First-principles data

Within ωB97M-V/SMD//B3LYP-D4 with 12 explicit outer waters and a learned potential's vibrations, the aqueous conversion of [TaO(NH3)(OH)3(H2O)] (octahedral, singlet) to [Ta(NH3)(OH)5] (octahedral, singlet) (balanced by liquid water) (remark: not checked against measurements; unsure by about 10 kJ/mol) is found to have a standard Gibbs energy change at 25 °C of 11.0 kJ/mol.

the aqueous conversion of [Ge(H2PO4)(OH)3(H2O)] (trigonal bipyramidal, singlet, ligand bound by 1 phosphoryl O, protonated at phosphoryl O ×2) to [Ge(H2PO4)(OH)3] (tetrahedral, singlet, ligand bound by 1 phosphoryl O, protonated at phosphoryl O ×2) (balanced by liquid water; ligand, in any protonation state: phosphate) was studied in ωB97M-V/SMD//B3LYP-D4 with 12 explicit outer waters and a learned potential's vibrations (remark: not checked against measurements; unsure by about 10 kJ/mol), where its standard Gibbs energy change at 25 °C equals 9.0 kJ/mol.

Within LC-ωPBE-D3(BJ)/SMD//B3LYP-D4 with no outer waters, the aqueous conversion of [Fe(H2PO2)(H2O)5]²⁺ (octahedral, sextet, ligand bound by 1 O) to [Fe(H3PO2)(OH)(H2O)4]²⁺ (octahedral, sextet, ligand bound by 1 O, protonated at O) (balanced by liquid water; ligand, in any protonation state: hypophosphite) (remark: not checked against measurements) is found to have a standard Gibbs energy change at 25 °C of 2.4 kJ/mol.

Within ωB97M-V/SMD//B3LYP-D4 with no outer waters, the aqueous conversion of [Fe(C5H7O2)(H2O)4]⁺ (octahedral, quintet, ligand bound by 2 carbonyl O) to [Fe(C5H7O2)(H2O)3]⁺ (trigonal bipyramidal, quintet, ligand bound by 2 carbonyl O) (balanced by liquid water; ligand, in any protonation state: acetylacetonate) (remark: not checked against measurements) is found to have a standard Gibbs energy change at 25 °C of 14.2 kJ/mol.

Within LC-ωPBE-D3(BJ)/SMD//B3LYP-D4 with no outer waters, the aqueous conversion of [ZrCl3(OH)2(H2O)]⁻ (octahedral, singlet) to [ZrCl3(OH)2(H2O)2]⁻ (pentagonal bipyramidal, singlet) (balanced by liquid water) (remark: not checked against measurements) is found to have a standard Gibbs energy change at 25 °C of 45.0 kJ/mol.

the aqueous conversion of [Ni(OH)2(H2O)4] (octahedral, triplet) to [Ni(OH)2(H2O)3] (square pyramidal, triplet) (balanced by liquid water) was studied in r²SCAN-D4/SMD//B3LYP-D4 with no outer waters (remark: not checked against measurements), where its standard Gibbs energy change at 25 °C equals 3.5 kJ/mol.

the aqueous conversion of [Fe(NH3)(H2O)5]²⁺ (octahedral, quintet) to [Fe(NH3)(H2O)4]²⁺ (trigonal bipyramidal, quintet) (balanced by liquid water) was studied in ωB97M-V/SMD//B3LYP-D4 with no outer waters (remark: not checked against measurements), where its standard Gibbs energy change at 25 °C equals 13.5 kJ/mol.

the aqueous conversion of [ScF2(H2O)4]⁺ (octahedral, singlet) to [ScF2(H2O)5]⁺ (pentagonal bipyramidal, singlet) (balanced by liquid water) was studied in LC-ωPBE-D3(BJ)/SMD//B3LYP-D4 with no outer waters (remark: not checked against measurements), where its standard Gibbs energy change at 25 °C equals 26.1 kJ/mol.

the aqueous conversion of [Ba(C2O4)(H2O)8] (capped square antiprismatic, singlet, ligand bound by 1 carboxyl O) to [Ba(C2O4)(H2O)5] (capped trigonal prismatic, singlet, ligand bound by 2 carboxyl O) (balanced by liquid water; ligand, in any protonation state: oxalate) was studied in ωB97M-V/SMD//B3LYP-D4 with 12 explicit outer waters and a learned potential's vibrations (remark: not checked against measurements; unsure by about 10 kJ/mol), where its standard Gibbs energy change at 25 °C equals 34.0 kJ/mol.

the aqueous conversion of [Ni(C2H6O7P2)(H2O)4] (octahedral, triplet, ligand bound by 2 phosphoryl O, protonated at alcohol O and phosphoryl O ×2) to [Ni(C2H6O7P2)(H2O)3] (octahedral, triplet, ligand bound by 1 alcohol OH and 2 phosphoryl O, protonated at coordinated alcohol O and phosphoryl O ×2) (balanced by liquid water; ligand, in any protonation state: 1-hydroxyethane-1,1-diphosphonate) was studied in ωB97M-V/SMD//B3LYP-D4 with no outer waters (remark: not checked against measurements), where its standard Gibbs energy change at 25 °C equals 9.4 kJ/mol.

the aqueous conversion of [Zn(H2PO2)(H2O)5]⁺ (octahedral, singlet, ligand bound by 1 O) to [Zn(H2PO2)(H2O)4]⁺ (trigonal bipyramidal, singlet, ligand bound by 1 O) (balanced by liquid water; ligand, in any protonation state: hypophosphite) was studied in LC-ωPBE-D3(BJ)/SMD//B3LYP-D4 with no outer waters (remark: not checked against measurements), where its standard Gibbs energy change at 25 °C equals 3.2 kJ/mol.

the aqueous conversion of [Ce(C3H2O4)(H2O)8]⁺ (tricapped trigonal prismatic, doublet, ligand bound by 1 carboxyl O) to [Ce(C3H2O4)(H2O)5]⁺ (capped trigonal prismatic, doublet, ligand bound by 2 carboxyl O) (balanced by liquid water; ligand, in any protonation state: malonate) was studied in PBE0-D3(BJ)/SMD//B3LYP-D4 with no outer waters (remark: not checked against measurements), where its standard Gibbs energy change at 25 °C equals -13.2 kJ/mol.

the aqueous conversion of [ReO3F(H2O)2] (distorted octahedral, singlet) to [ReO3F(H2O)] (trigonal bipyramidal, singlet) (balanced by liquid water) was studied in r²SCAN-D4/SMD//B3LYP-D4 with no outer waters (remark: not checked against measurements), where its standard Gibbs energy change at 25 °C equals 12.8 kJ/mol.

Within ωB97M-V/SMD//B3LYP-D4 with no outer waters, the aqueous conversion of [RuOF3(OH)(H2O)] (distorted octahedral, singlet) to [RuOF3(OH)(H2O)] (octahedral, triplet) (remark: not checked against measurements) is found to have a standard Gibbs energy change at 25 °C of 19.9 kJ/mol.

Within r²SCAN-D4/SMD//B3LYP-D4 with no outer waters, the aqueous conversion of [VOCl(OH)(H2O)3]⁺ (distorted octahedral, singlet) to [VOCl(OH)(H2O)2]⁺ (square pyramidal, singlet) (balanced by liquid water) (remark: not checked against measurements) is found to have a standard Gibbs energy change at 25 °C of 21.5 kJ/mol.

Within ωB97M-V/SMD//B3LYP-D4 with 12 explicit outer waters and a learned potential's vibrations, the aqueous conversion of [Zr(NH2O)(OH)(H2O)5]²⁺ (dodecahedral, singlet, ligand bound by 1 O on N and 1 amine N) to [Zr(NH2O)(OH)(H2O)4]²⁺ (pentagonal bipyramidal, singlet, ligand bound by 1 O on N and 1 amine N) (balanced by liquid water; ligand, in any protonation state: hydroxylamine) (remark: not checked against measurements; unsure by about 10 kJ/mol) is found to have a standard Gibbs energy change at 25 °C of 10.0 kJ/mol.

the aqueous conversion of [Zr(NO2)(OH)3(H2O)2] (distorted octahedral, singlet, ligand bound by 1 O) to [Zr(NO2)(OH)3(H2O)3] (capped octahedral, singlet, ligand bound by 1 O) (balanced by liquid water; ligand, in any protonation state: nitrite) was studied in PBE0-D3(BJ)/SMD//B3LYP-D4 with no outer waters (remark: not checked against measurements), where its standard Gibbs energy change at 25 °C equals 33.6 kJ/mol.

Within ωB97M-V/SMD//B3LYP-D4 with no outer waters, the aqueous conversion of [Ce(C2O4)(OH)(H2O)4] (distorted capped trigonal prismatic, doublet, ligand bound by 2 carboxyl O) to [Ce(C2O4)(OH)(H2O)5] (dodecahedral, doublet, ligand bound by 2 carboxyl O) (balanced by liquid water; ligand, in any protonation state: oxalate) (remark: not checked against measurements; a structure keeps a stray imaginary mode) is found to have a standard Gibbs energy change at 25 °C of 4.7 kJ/mol.

Within PBE0-D3(BJ)/SMD//B3LYP-D4 with no outer waters, the aqueous conversion of [Cr(C2H4O7P2)(H2O)4]⁻ (octahedral, quartet, ligand bound by 2 phosphoryl O, protonated at alcohol O) to [Cr(C2H4O7P2)(H2O)3]⁻ (octahedral, quartet, ligand bound by 1 alcohol O and 2 phosphoryl O, protonated at phosphoryl O) (balanced by liquid water; ligand, in any protonation state: 1-hydroxyethane-1,1-diphosphonate) (remark: not checked against measurements) is found to have a standard Gibbs energy change at 25 °C of 3.9 kJ/mol.

the aqueous conversion of [BiF4(H2O)]⁻ (distorted square pyramidal, singlet) to [BiF4]⁻ (seesaw, singlet) (balanced by liquid water) was studied in PBE0-D3(BJ)/SMD//B3LYP-D4 with no outer waters (remark: not checked against measurements), where its standard Gibbs energy change at 25 °C equals -7.0 kJ/mol.

the aqueous conversion of [Fe(C2O4)(H2O)4] (octahedral, quintet, ligand bound by 2 carboxyl O) to [Fe(C2O4)(H2O)5] (pentagonal bipyramidal, quintet, ligand bound by 2 carboxyl O) (balanced by liquid water; ligand, in any protonation state: oxalate) was studied in ωB97M-V/SMD//B3LYP-D4 with no outer waters (remark: not checked against measurements), where its standard Gibbs energy change at 25 °C equals 26.2 kJ/mol.

Within r²SCAN-D4/SMD//B3LYP-D4 with no outer waters, the aqueous conversion of [Ru(C10H12N2O8)(H2O)]⁻ (octahedral, doublet, ligand bound by 2 amine N and 3 carboxyl O) to [Ru(C10H12N2O8)(H2O)2]⁻ (octahedral, doublet, ligand bound by 2 amine N and 2 carboxyl O) (balanced by liquid water; ligand, in any protonation state: ethylenediaminetetraacetate) (remark: not checked against measurements) is found to have a standard Gibbs energy change at 25 °C of 31.3 kJ/mol.

the aqueous conversion of [Hf(C4H3O6)(OH)(H2O)3] (capped octahedral, singlet, ligand bound by 1 alcohol O and 2 carboxyl O, protonated at alcohol O) to [Hf(C4H4O6)(OH)2(H2O)2] (pentagonal bipyramidal, singlet, ligand bound by 1 alcohol OH and 2 carboxyl O, protonated at alcohol O and coordinated alcohol O) (balanced by liquid water; ligand, in any protonation state: L-tartrate) was studied in ωB97M-V/SMD//B3LYP-D4 with no outer waters (remark: not checked against measurements), where its standard Gibbs energy change at 25 °C equals 4.5 kJ/mol.

Within r²SCAN-D4/SMD//B3LYP-D4 with no outer waters, the aqueous conversion of [Ti(C3H3O4)2(OH)2(H2O)] (distorted octahedral, singlet, ligand bound by 3 carboxyl O, protonated at carboxyl O ×2) to [Ti(C3H2O4)(C3H3O4)(OH)(H2O)] (octahedral, singlet, ligand bound by 4 carboxyl O, protonated at carboxyl O) (balanced by liquid water; ligand, in any protonation state: malonate) (remark: not checked against measurements) is found to have a standard Gibbs energy change at 25 °C of 0.8 kJ/mol.